compound  symmetry  case  functional  remark  result  measured
stannite Cu2HgSnSe4  -  -  r2SCAN  -  lattice constant a 5.868 Å; lattice constant c 11.48 Å; density 6.402 g/cm³; mean distance to the nearest neighbour 2.474 Å; shortest distance from Hg to its first shell of neighbours 2.689 Å; longest distance from Hg to its first shell of neighbours 2.689 Å  a = 5.829, c = 11.418 Å (tetragonal, XRD), density = 6.514 g/cm³ (tetragonal, calculated from lattice parameters, X-ray)
orthorhombic BaCuZn2  Cmcm  [100] axis strained uniaxially by +0.75%  PBEsol  -  calculated band gap 0.00 eV  -
tetragonal FePt3Pd12  P4/mmm  at 5 GPa  PBEsol+DMFT  -  largest lasting moment of a d shell in the paramagnet 3.082 μB; largest instantaneous moment of a d shell 3.192 μB  -
rhombohedral NaScAg2Cl6  R3  at 6 GPa  r2SCAN  doubtful  mean electron effective mass 2.69 m_e  -
hexagonal CoCuBi3  P63mc  -  MACE-MPA-0 (machine-learned potential)  -  shear modulus (Hill average) 18.21 GPa; Young's modulus (Hill average) 49.75 GPa; elastic constant C11 82.34 GPa; elastic constant C12 50.36 GPa; elastic constant C13 54.54 GPa; elastic constant C33 74.44 GPa  -
tetragonal In4Ga2P3As3  P-4m2  -  PET-MAD-S 1.6 (machine-learned potential)  -  lowest optical phonon at the zone centre (negative if imaginary) 43.76 cm⁻¹  -
rhombohedral Ba3Ga2O6  R-3c  -  HSE06  -  formation energy -2.39 eV/atom  -
orthorhombic IrCu5  Cmmm  -  r2SCAN  -  density of states within about 0.2 eV of the Fermi level 0.469 states/eV per atom  -